First-principles data

1. monoclinic Ca3Zn4Si2 (space group Cm), NSP calculation: r2SCAN meta-GGA formation energy per atom -0.41 eV/atom
2. hexagonal ScZr2Ni9 (space group P63/mmc): r2SCAN meta-GGA magnetic moment per atom 0.00 μB per atom